Task: estimate the PBEsol on r²SCAN+rVV10 geometries result for a shorted MIM capacitor with a wurtzite Al0.67Sc0.33N(0001) dielectric and Mo(110) electrodes (8 cation planes thick, ordered alloy with zigzag chains of the rarer cation, bcc Mo strained to fit the film, single domain, with Mg in place of all the outermost cations at its top interface, polarized away from the top interface) (remark: the same calculation in HSE06 missed its lab check).
Answer: electron barrier (interface that the polarization points away from) 1.33 eV, electron barrier (interface that the polarization points toward) 1.05 eV, hole barrier (interface that the polarization points away from) 1.38 eV and hole barrier (interface that the polarization points toward) 1.65 eV

Task: estimate the DFT-r2SCAN result for N on O's site near the interface of amorphous SiO2 on amorphous InGaZnO4 (0.3 Å into the amorphous SiO2 from interface 1, at a site bonded to 1 In + 1 Si + 1 Zn, Fermi level at the VBM of amorphous InGaZnO4, against N2 molecules and O2 molecules) (remark: one site in one model; not checked against measurements).
Answer: formation energy (charge 0) 4.76 eV

Task: estimate the G0W0@ωB97X-D3(BJ)//ωB97X-D3(BJ) result for gaseous Ni(OMe)2 (name: dimethoxonickel) (remark: not checked against measurements).
Answer: binding energy of occupied level 13 (counted from the highest, with levels of like energy grouped) 15.0 eV, binding energy of occupied level 14 (counted from the highest, with levels of like energy grouped) 15.2 eV, binding energy of occupied level 15 (counted from the highest, with levels of like energy grouped) 15.3 eV, binding energy of occupied level 16 (counted from the highest, with levels of like energy grouped) 15.4 eV, binding energy of occupied level 17 (counted from the highest, with levels of like energy grouped) 16.3 eV and binding energy of occupied level 18 (counted from the highest, with levels of like energy grouped) 16.6 eV

Task: estimate the HSE06 on r²SCAN+rVV10 geometries result for a single SnSe2 sheet on a polar monolayer Al2Se3 substrate of the α-In2Se3 structure type (1×1/1×1 stacking, polar layer strained to match, polarization pointing toward SnSe2 on its tetrahedral side) (remark: not checked against measurements).
Answer: valence band offset (SnSe2's edge minus the polar layer's) -1.114 eV, valence band edge of SnSe2 relative to the vacuum below the polar layer -8.359 eV, conduction band offset (SnSe2's edge minus the polar layer's) -2.077 eV and conduction band edge of SnSe2 relative to the vacuum below the polar layer -6.863 eV

Task: estimate the G0W0@ωB97X-D3(BJ)//ωB97X-D3(BJ) result for gaseous C2F2 (name: difluoroacetylene) (remark: not checked against measurements).
Answer: binding energy of occupied level 4 (counted from the highest, with levels of like energy grouped) 20.8 eV, binding energy of occupied level 5 (counted from the highest, with levels of like energy grouped) 21.7 eV, binding energy of occupied level 6 (counted from the highest, with levels of like energy grouped) 25.9 eV and binding energy of occupied level 7 (counted from the highest, with levels of like energy grouped) 40.2 eV

Q: What does PBEsol on HSE06 geometries give for Ga on Si's site next to Pt on Si's site in diamond cubic Si in Fd-3m (charge 0, spin 1/2, about Cs symmetry)?
A: The net spin on all the Ga atoms is 0.02 electrons, the net spin on all the Pt atoms is 0.17 electrons and the net spin on all the Si atoms is 0.81 electrons.

Task: estimate the B2GP-PLYP-D3(BJ)//ωB97X-D3(BJ) result for the gas-phase dissociation SbMe2(NEt2) → SbMe2 + NEt2 (remark: not checked against measurements).
Answer: bond dissociation energy at 0 K 2.22 eV

Task: estimate the DFT-HSE06 result for the (Si_Hf + O_i) complex in o-hafnium(IV) oxide in Pca21 (charge +1, spin 1/2, about C1 symmetry, nucleus: O with 1 O at 1.31 Å and 2 Hf at 2.25 to 2.26 Å, 1.31 Å from the atom with the most spin) (remark: the electron may be partly the host's own).
Answer: net p spin on the atom (in its PAW sphere) 0.240 electrons

Q: What does r²SCAN+rVV10 give for a shorted ZrO2-based FeCAP (Pca21 phase, (001) orientation) with CoSi2(001) electrodes terminated by cobalt (8 cation planes thick, fluorite-type CoSi2 strained to fit the film, abrupt single-domain model, polarization counted from cubic fluorite, polarized from bottom to top, with one O moved from the film's outermost layer into the electrode at the top interface, one per 53 Å², neutral cell, planes counted from the interface that the polarization points away from) (remark: not checked against measurements)?
A: The out-of-plane polar cation-anion offset in cation plane 2 is 0.35 Å, the out-of-plane polar cation-anion offset in cation plane 3 is 0.36 Å, the out-of-plane polar cation-anion offset in cation plane 4 is 0.36 Å, the out-of-plane polar cation-anion offset in cation plane 5 is 0.36 Å, the out-of-plane polar cation-anion offset in cation plane 6 is 0.37 Å and the out-of-plane polar cation-anion offset in cation plane 7 is 0.39 Å.

Q: What does transition-state theory on r²SCAN+rVV10 give for the reaction SiH2Cl2(g) + H* → SiHCl2* + H2(g) (exchange with a surface group; the two bonds swap partners) at a surface Sn atom next to Ge on hydrogen-covered germanium (001) 2×1 surface (A = 2.56 nm² per surface cell) (remark: not checked against measurements; a lower path may exist)?
A: The log10 of the rate of crossing the barrier in s⁻¹ (from the gas at 1 Torr, per free site, 300 °C) is -14.3, the log10 of the rate of crossing the barrier in s⁻¹ (from the gas at 1 Torr, per free site, 400 °C) is -11.9, the log10 of the rate of crossing the barrier in s⁻¹ (from the gas at 1 Torr, per free site, 500 °C) is -10.1, the log10 of the rate constant of crossing the barrier in s⁻¹ (from the adsorbed state, 300 °C) is -5.4, the log10 of the rate constant of crossing the barrier in s⁻¹ (from the adsorbed state, 400 °C) is -2.7 and the log10 of the rate constant of crossing the barrier in s⁻¹ (from the adsorbed state, 500 °C) is -0.7.

Task: estimate the r²SCAN + one-dimensional multiphonon theory with HSE06 coupling result for P on Si's site next to a vacancy of N in β-Si3N4 in P63/m (on the N site with 3 Si neighbours at a mean 1.74 Å, net spin 1 μB at charge +1 and 0 μB at charge 0) (remark: one charge is never the lowest (negative U); from an extrapolated curve; such values missed their lab check badly, and real capture can be far faster).
Answer: direct multiphonon capture cross-section at 300 K (hole capture at charge 0) 1.1e-14 cm²

Q: What does DFT-PBEsol give for a lone Rh adatom at a square-microfaceted A step on Re(0001) (remark: the same calculation in r2SCAN+rVV10 missed its lab check on barriers)?
A: The hopping barrier on the upper terrace is 0.573 eV, the hopping barrier along the step's foot is 1.163 eV, the barrier for descending the step by a hop, from its upper edge is 0.906 eV, the Ehrlich-Schwoebel barrier by a hop (descent saddle less terrace saddle) is 0.211 eV, the barrier for descending the step by exchange, from its upper edge is 0.778 eV and the Ehrlich-Schwoebel barrier by exchange (descent saddle less terrace saddle) is 0.084 eV.